{"formula": "Sc2S3", "sg": "Fddd", "case": "+1.6% strain along the [001] axis, no transverse cell relaxation", "xc": "r2SCAN", "remark": "doubtful", "effective mass of electrons [m0]": 0.50}
{"formula": "delafossite InAgO2", "sg": "R-3m", "case": "[1-100], [11-20] shear strain component = +3.38%", "xc": "r2SCAN", "effective mass of electrons [m0]": 0.32}
{"formula": "V3GaO8", "sg": "Cm", "case": "spins alternating (010) planes", "xc": "PBEsol", "near-Fermi-level density of states (DOS, window half-width ≈ 0.4 eV) [states/eV per atom]": 0.313, "maximum spin magnetic moment on a single atom [Bohr magnetons]": 0.874, "energy relative to the solution obtained from ferromagnetic initial spins [meV per V atom]": 6.37}
{"formula": "SrYLuF8", "sg": "C2/m", "xc": "HSE06", "formation energy [eV per atom]": -4.25}
{"formula": "Y3MnAl3Ga2", "sg": "P-62m", "xc": "MACE-MPA-0 (machine-learned potential)", "elastic modulus C44 [GPa]": 69.26, "Poisson's ratio (Voigt–Reuss–Hill average)": 0.222, "longitudinal wave speed cL in a polycrystal [km s⁻¹]": 5.467, "polycrystalline shear wave velocity [km s⁻¹]": 3.267, "Debye characteristic temperature from elastic data [K]": 395.1}
{"formula": "Sc2SnGeO5", "sg": "P3m1", "xc": "rev-vdW-DF2", "formation energy [eV per atom]": -2.36}
{"formula": "Hf2Co2Au", "sg": "P4/mbm", "xc": "r2SCAN", "elastic modulus C33 [GPa]": 207.6, "elastic modulus C44 [GPa]": 79.77, "Poisson's ratio (Voigt–Reuss–Hill average)": 0.346, "longitudinal wave speed cL in a polycrystal [km s⁻¹]": 4.220, "polycrystalline shear wave velocity [km s⁻¹]": 2.045, "Debye characteristic temperature from elastic data [K]": 273.8}
{"formula": "LiNbFeSn", "sg": "F-43m", "case": "biaxially strained by +1% in the (001) plane", "xc": "HSE06", "volume [Å^3/atom]": 14.2}
{"formula": "MgVN2", "sg": "P63/mmc", "case": "with the lattice vectors of MgMoN2", "xc": "OFR2", "near-Fermi-level density of states (DOS, window half-width ≈ 0.2 eV) [states/eV per atom]": 0.226, "spin polarization ratio near the Fermi energy [%]": -67.50, "maximum spin magnetic moment on a single atom [Bohr magnetons]": 0.846}
{"formula": "K4Cd4As2BiSb", "sg": "I4mm", "case": "biaxially strained by -3.6% in the (110) plane", "xc": "HSE06", "computed Eg (direct) [eV]": 0.478, "energy relative to the unstrained structure [meV per atom]": 15.88, "mean in-plane stress σ∥ (positive = tensile) [GPa]": -2.507}
{"formula": "alpha-PbO", "sg": "P4/nmm", "case": "+2% uniaxial strain along [110]", "xc": "PBE0-1/3", "computed E_gap [eV]": 3.10, "expt.": "unstrained PbO (α-PbO litharge, tetragonal, P4/nmm): band gap = 1.92 eV"}
{"formula": "PdAu2F5", "sg": "C2/m", "xc": "PBEsol", "volume [Å^3/atom]": 16.1}